DFT results

bare amorphous HfO$_{2}$ surface, reaction Mo(CO)6 → MoC6O6* (in which its C bonds to the surface's O), 1.19 nm² periodic slab, gas held at 10 Pa
functional: transition-state theory on optB88-vdW//r2SCAN+rVV10
remark: r2SCAN+rVV10 missed its lab check on sticking probabilities; one patch of a glass that a learned potential made
base-10 logarithm of the unimolecular rate constant from the adsorbed state in s⁻¹ at 250 °C: 8.0